Sr2AuAsO6 (space group C2/m), +1.5% biaxial strain in the (010) plane, other dimensions held by DFT-PBEsol -> average electron effective mass 3.70 m_e
C6H8N2O2 (space group P2_1/c) by r2SCAN+D3(BJ)+SOC -> average electron effective mass 2.63 m_e
ordered Cs0.5Rb0.5HCl2 (space group I422), at 0.5 GPa by DFT (LDA) -> average electron effective mass 0.41 m_e
AgBi3O6 (space group P2/m) by MGGAC (remark: doubtful) -> average electron effective mass 2.20 m_e
AlSiO3 (space group P-31m), +1% uniaxial strain along [1-100] by TASK (remark: doubtful) -> average electron effective mass 1.29 m_e
2H-WTe2 (space group P63/mmc), at 4 GPa by LAK -> average electron effective mass 0.38 m_e
Mg2CuScS4 (magnesium copper scandium sulfide) (space group I-42m) by DFT-PBEsol (remark: doubtful) -> average electron effective mass 0.94 m_e
MgIn2Se2S2 (space group C2) by hybrid DFT (HSE06) -> average electron effective mass 0.20 m_e
SrO2 (strontium oxide) (space group I4/mmm), at 6 GPa by DFT (LDA) -> average electron effective mass 0.54 m_e
NaCuBi2O2Se2 (space group P-4m2) by TASK -> average electron effective mass 0.30 m_e
KLaHf2O6 (space group Amm2) by DFT-PBEsol -> average electron effective mass 0.62 m_e
Si2C3 (space group C2/m), +2% uniaxial strain along [100], other dimensions held by TASK -> average electron effective mass 0.54 m_e
CsAuHgSe2 (space group Cmme) by DFT (r2SCAN) -> average electron effective mass 0.31 m_e
Al2SeS (space group P21/m), on the lattice of Ga2SeS by r2SCAN+D3(BJ) (remark: doubtful) -> average electron effective mass 0.43 m_e
C8H32N4O16P4 (space group I-4), at 4 GPa by DFT (r2SCAN) -> average electron effective mass 1.18 m_e
BaNiF6 (barium nickel fluoride) (space group R-3m), +3% biaxial strain in the (0001) plane by DFT (r2SCAN) (remark: doubtful) -> average electron effective mass 2.33 m_e